Simulation summary

At the r²SCAN+rVV10 level, tricarbonyl(cycloheptatriene)molybdenum adsorbed on a full inhibitor layer of (dimethylamino)trimethylsilane (bound by SiMe3(NMe2) → SiC5H14N* + ½ H2; 2.0 per nm²) on W (110), bare (1.48 nm² of surface per supercell) shows a shortest distance from the molecule's C to an inhibitor's H of 2.54 Å, a height of the precursor's Mo above the undisturbed layer's top heavy atom of 2.0 Å and a net Bader charge of the adsorbed molecule of -0.08 e.
According to r²SCAN+rVV10, bis(cyclopentadienyl)ruthenium adsorbed on a full inhibitor layer of butylphosphonic acid (bound by BuPO3H2 + OH* → PC4H10O3* + H2O; 0.7 per nm²) on methylated a-SiO₂ (SiOCH model) with 2.8 Si-CH₃ and 1.4 OH per nm² (1.45 nm² of surface per supercell) (remark: one patch of a glass that a learned potential made; the slab may have a lower form) has a shortest distance from the molecule's C to an inhibitor's H of 2.20 Å, a height of the precursor's Ru above the undisturbed layer's top heavy atom of 1.0 Å and a net Bader charge of the adsorbed molecule of 0.03 e.
According to r²SCAN+rVV10, bis(ethylcyclopentadienyl)ruthenium adsorbed on a full inhibitor layer of ethanethiol (bound by EtSH → C2H5S* + ½ H2; 6.1 per nm²) on Cu (111), bare (1.48 nm² of surface per supercell) has a shortest distance from the molecule's C to an inhibitor's H of 2.65 Å, a height of the precursor's Ru above the undisturbed layer's top heavy atom of 3.6 Å and a net Bader charge of the adsorbed molecule of 0.01 e.